DFT results

PBEsol+DMFT predicts that tetragonal FeMnS2 (P-4m2) has a largest lasting magnetic moment of any d shell in the paramagnetic regime of 1.933 μB, a max. instantaneous d moment of 2.704 μB and a mass enhancement factor of 3.499.
HSE06+D3(BJ) gives triclinic C22H24O4 (P-1) (remark: doubtful: the cell isn't fully relaxed) a CBM effective mass of 3.25 m_e.
TPSS gives hexagonal Hf2CSb (P6_3/mmc) an atomic volume of 17.3 Å³/atom.
SOGGA gives monoclinic Li4SiGeS6 (Cm) (under biaxial strain of +1.5% in the (001) plane) an atomic volume of 19.5 Å³/atom.
GGA-PBEsol predicts that orthorhombic NiZr3Ge2Si2 (Pmm2) (pressurized to 5 GPa) has an atomic volume of 16.2 Å³/atom.
r²SCAN gives orthorhombic Zn2SeTe (Pmmn) a volumetric mass density of 6.604 g/cc, a mean nearest-neighbour (NN) spacing of 2.670 Å, an a of 3.854 Å, a unit-cell parameter b of 5.563 Å, a c of 7.912 Å and a mean distance d_avg of the 6 nearest atoms from the Zn site of 2.771 Å.
GFN1-xTB (tight binding) predicts that orthorhombic W3MoS8 (Imm2) (uniaxial strain ε = -1% along [100]) has a hole effective mass (harmonic mean over directions) of 1.006 m_e.
WC predicts that tetragonal PtRh2Y3 (P4/mmm) has a calculated VBM–CBM gap of 0.00 eV.